Simulation summary

## TaN in Fm-3m, free-standing (111) nanofilm (thickness 2.92 nm), 23 atomic planes, both outermost planes Ta, [1-21] transport at 300 K
PBEsol + non-self-consistent spin-orbit coupling on rescaled r2SCAN geometries results
remark: not checked against measurements
ballistic Landauer conductance per width: 32.1 G₀/nm
conductance per unit cross-section in the ballistic limit: 0.857 ×10¹⁵ S/m²
(G_bal/A)/(G_bal/A)_bulk: 0.540
σ/σ_bulk in the constant relaxation time approximation with τ = τ_bulk: 0.364

## NbP in I4_1md, free-standing (112) nanofilm (thickness 0.66 nm), 6 atomic planes, asymmetric terminations, Nb-terminated upper surface with an ordered array of 3.4 Cl adatoms per nm², 300 K, current parallel to [1-10]
RPBE on rescaled r2SCAN geometries results
remark: not checked against measurements; functionals differ widely on its moments
ballistic Landauer conductance per unit width at μ − E_F = -0.2 eV: 1.37 G₀/nm
ballistic Landauer conductance per unit width at μ − E_F = -0.1 eV: 1.75 G₀/nm
ballistic Landauer conductance per unit width at μ − E_F = +0.1 eV: 2.98 G₀/nm
ballistic Landauer conductance per unit width at μ − E_F = +0.2 eV: 3.22 G₀/nm